formula  symmetry  functional  remark  heat of formation [eV atom⁻¹]
TiW₄  No. 87  HSE06  doubtful: it includes the strain energy of another functional's geometry  -0.05
NaP₃O₄Br₂  No. 38  LDA  doubtful: it relaxed to a cell whose proportions differ from the given one's by over 8%  -1.35
BaTiS₄  No. 15  PBEsol  -  -1.35
NaAlSi  P4/nmm  MACE-MPA-0 (machine-learned potential)  -  -0.10
Hf4MoWPb2  P4/mmm  MACE-MPA-0 (machine-learned potential)  doubtful: it relaxed to a cell whose proportions differ from the given one's by over 8%  -0.05
ordered Hf₁.₅Zr₀.₅As₂O  No. 38  HSE06  doubtful: it includes the strain energy of another functional's geometry  -1.58
LaAgAuGa₂  No. 129  r2SCAN  -  -0.57
Co₄Pt₄Ni  No. 139  SevenNet-0 (machine-learned potential)  -  -0.03
Zr₄PtIn₂Ga  No. 139  GAM  doubtful: it includes the strain energy of another functional's geometry  -0.46
Ir₄Mn  No. 166  MACE-MPA-0 (machine-learned potential)  not the ground state  -0.04
HfPdCoGa  No. 216  r2SCAN  -  -0.57
HfZr₂Ag  No. 123  PBEsol  -  -0.11